- Bi3SbTe6 (R-3m), As interstitial (As(i)), atomically ordered alloy: HSE06 hybrid DFT (remark: a lower state may be missing; a further charge may be stable; this method missed its lab check) highest stable charge 3 e, lowest stable charge -1 e
- otherwise adsorbate-free Si(001)-(2×1) capped by one monolayer of Ge, reaction AsH2* → AsH* + H* (decomposition of an adsorbed fragment; the group's H moves to a surface Ge atom that is two bonds from its site, and its As atom bonds to a surface Ge atom that is two bonds from its site) at the two atoms of one dimer (Ge-AsH2 and Ge-H), 2.36 nm² surface cell: r²SCAN+rVV10 (remark: a bare dimer is flat rather than buckled in some state; a state with two lone dangling bonds may have a lower, spin-polarized form) zero-point correction to the reaction energy 0.01 eV
- Al(N(CH3)2) adsorbed on Al-terminated NiAl(100): RPBE//rev-vdW-DF2 (remark: the same calculation in rev-vdW-DF2 missed its lab check) formation energy (against Al(s), CH4(g), NH3(g) and H2(g)) 1.43 eV
- amorphous In-Ga oxide (In:Ga = 1:5), Ga atom (bonded to 6 O; 3.51 Å from the defect) at interstitial H (charge -1; as a hydroxyl; nearest metals Ga at 2.5 Å, Ga at 2.5 Å, Ga at 2.6 Å, Ga at 2.6 Å and Ga at 3.0 Å): r2SCAN meta-GGA (remark: not checked against measurements; a learned potential made the glass; metals trap two of the electrons, and in HSE06 such forms are almost never as stable as charge +1; without the cell's charged background, about 0.2 eV higher per unit of positive charge; with the core hole its sign may differ) initial-state Ga 1s binding-energy shift (relative to its element's mean in the defect-free film) 0.03 eV, initial-state Ga 1s binding-energy shift (relative to the same atom without the defect) 0.15 eV
- HfF4(-111), ligand transfer F* + SiCl2(CH3)2 → Cl* + SiFCl(CH3)2, which hands Cl to a top Hf atom (originally bonded to 6 F), 1.78 nm² cell: transition-state theory on HSE06-D3(BJ)//r²SCAN+rVV10 (remark: r2SCAN+rVV10 missed its lab check on barriers) log10 of the rate of crossing the barrier in s⁻¹ (from the gas at 1 Torr, per free site, 150 °C) -1.0, log10 of the rate of crossing the barrier in s⁻¹ (from the gas at 1 Torr, per free site, 250 °C) -0.9, log10 of the rate of crossing the barrier in s⁻¹ (from the gas at 1 Torr, per free site, 350 °C) -0.8, log10 of the rate constant of crossing the barrier in s⁻¹ (from the adsorbed state, 150 °C) 5.5, log10 of the rate constant of crossing the barrier in s⁻¹ (from the adsorbed state, 250 °C) 6.8, log10 of the rate constant of crossing the barrier in s⁻¹ (from the adsorbed state, 350 °C) 7.6
- zinc-blende GaP (F-43m), Ge on P's site, charge 0, spin 1/2, about C1 symmetry, nucleus: P with 4 Ga at 2.35 to 2.37 Å, 3.83 Å from the atom with the most spin: PBEsol on HSE06 geometries (remark: sensitive to the k-mesh) net spin on the atom (in its Voronoi cell) 0.025 electrons
- 4H-SiC (0001) bearing a single OH on each uppermost Si atom, ordered monolayer of the silanetriol C6H8O3Si (O-H* + R-Si(OH)3 → O-Si(OH)2R* + H2O, R = phenyl): optB88-vdW on rev-vdW-DF2 geometries (remark: this kind of calculation missed its lab check; on the hexagonally stacked one of this polytype's two terraces; the silanes aren't cross-linked) packing density with the lowest energy per molecule (out of 3.49, 4.07 and 4.88) 3.49 molecules/nm²
- B on Zr's site in amorphous Zr41Si11N48, mean over sites: r2SCAN meta-GGA (remark: not checked against measurements; a learned potential made the glass) substitution energy (against bulk B and bulk Zr) 2.51 eV
- amorphous oxide with a metal composition of In:Ga:Zn = 1:3:6, O atom (bonded to 3 In and 1 Zn; 2.60 Å from the defect) at interstitial H (charge +1; as a hydroxyl; nearest metals Ga at 2.5 Å, Zn at 2.6 Å, In at 3.0 Å, Zn at 3.0 Å and Zn at 3.1 Å): HSE06 on r²SCAN geometries (remark: such values missed their lab check; a learned potential made the glass) quadrupole coupling C_Q of ¹⁷O 3.81 MHz
- interstitial F in the subsurface of ferromagnetic Ni(111), weakest-bound of 5 F_ads per cell (10.5 nm⁻²) taken to its lowest-energy F_sub site ≤ 2.15 Å deep, the rest remaining F_ads: rev-vdW-DF2 vibrational frequency of F in the fixed host (lowest of three modes) 316 cm⁻¹, vibrational frequency of F in the fixed host (middle of three modes) 362 cm⁻¹, vibrational frequency of F in the fixed host (highest of three modes) 378 cm⁻¹
- amorphous oxide with a metal composition of In:Ga:Zn = 1:3:2, Ga atom (neighbours O at 1.88, 1.88 and 1.90 Å; nearest metal Zn at 2.98 Å; 2.13 Å from the defect) with the most spin in its sphere at an O vacancy holding one H (charge 0; as H on metal; the missing O was bonded to 2 Ga and 1 Zn; nearest metals Ga at 2.0 Å, Zn at 2.0 Å, Ga at 2.1 Å, Ga at 3.4 Å and Zn at 3.9 Å): r2SCAN meta-GGA (remark: not checked against measurements; a learned potential made the glass; this method's Ga and In couplings were 30 to 70% too small in two measured radicals; the isotropic part lacks core polarization; this form is never the stable one in HSE06) isotropic ⁶⁹Ga hyperfine coupling 3920 MHz, principal ⁶⁹Ga hyperfine value (smallest in size) 3833 MHz, principal ⁶⁹Ga hyperfine value (middle in size) 3834 MHz, principal ⁶⁹Ga hyperfine value (largest in size) 4092 MHz
- 2H-WS2, H interstitial (H(i)), net spin moment: 1 μB for charge 0, 0 μB for charge -1: DD-r²SCAN (remark: such barriers missed their lab check, and real ones can be far lower) Marcus capture barrier (electron capture at charge 0) 0.13 eV, Marcus capture barrier (hole capture at charge -1) 2.50 eV